- sphalerite zinc telluride, substitutional phosphorus on the tellurium site, q = -1: r2SCAN distance from P to Zn (the 4 nearest Zn) 2.32 Å, stretching force constant between P and Zn (the 4 nearest Zn) 6.1 eV/Å²